DFT results

Compound	Symmetry	System	Method	Remark	Theoretical electronic band gap [eV]
Li2Nb2FeRuPb2	P-4m2, no. 115	periodic 1/1 multilayer	vdW-DF-cx	-	0.5
Sc4CuAuZnAl	R3m	1 + 1 superlattice	HISS	-	0.0
PtAg5	P4/mmm	-	r2SCAN	-	0.0
cubic Laves phase HfCr2	-	-	HISS	-	0.0
Sc2AsS	R-3m	-	HSE12s	-	0.0
SrLaCuSTe2	Cmcm, no. 63	-	r2SCAN	-	1.0
Hf4C2TeSe	R3m, no. 160	periodic 1/1 multilayer	HSE03	-	0.0
B2AsP	P-4m2, no. 115	periodic 3/3 multilayer	mBJ	-	1.5
Ag2PbS3	Cmc21, no. 36	-	HSE06	doubtful: the gap is so narrow that the bands may be crossed or inverted	0.1
BaMg2Sb2	I4/mmm	-	HSE06	-	0.9
WMoP2Br2	P3m1	-	GW (G0W0@HSE06)	-	0.5
TiCl2Br2	P2/c, no. 13	-	SCAN0	-	4.0